Simulation summary

We ran DFT-PBEsol on C15 Ni2Gd and found that its density of states within about 0.2 eV of the Fermi level is 0.484 states/eV per atom, its spin polarisation near the Fermi level is -1.20 % and its largest spin moment on one atom is 6.797 μB.

When WMo2S2Se4 (Cm) (-2.4% equibiaxial strain in (001)) is calculated with rev-vdW-DF2, the energy relative to the unstrained cell is 9.622 meV/atom and the mean in-plane stress, positive in tension is -3.335 GPa.

We ran DFT-r2SCAN on C10H6Br2CuI4N2 (P-1) and found that its magnetic moment is 0.0 μB/atom.

When Cu2Al5 (I4/mmm) (-0.75% equibiaxial strain in (100)) is calculated with DFT-r2SCAN, the density of states within about 0.2 eV of the Fermi level is 0.340 states/eV per atom, the energy relative to the unstrained cell is 1.068 meV/atom and the mean in-plane stress, positive in tension is -1.480 GPa.